[r2SCAN+rVV10] C13H10ClNO (P-1): rigidity modulus = 7.7 GPa, Young modulus = 19.5 GPa, ν = 0.26, density = 1.53 g/cc, bulk modulus B = 12.7 GPa, AU = 2.5
[r²SCAN] La2AgAu3Al4 (P-4m2): rigidity modulus = 41.5 GPa, Young modulus = 109 GPa, ν = 0.32, density = 8.63 g/cc, bulk modulus B = 99.5 GPa, AU = 0.38